Simulation summary

Compound & Case & Theory & Remark & Al 2p3/2 binding energy shift relative to Al bonded to 3 C in gas-phase trimethylaluminum [eV] \\
\hline
amorphous Al$_2$O$_3$ with 7.2 OH groups/nm² & Al atom (in C2H6Al; bonded to 2 C, and to 2 O of the surface) of the adsorbed product of the step O-H* + AlMe3 → O-AlMe2* + CH4, 0.90 nm⁻² coverage & HSE06 ΔSCF on r2SCAN+rVV10 geometries & not checked against measurements; one small patch, and a learned potential made the glass; the surface is metastable, as it has a lower form; the product may have lower forms & -0.75 \\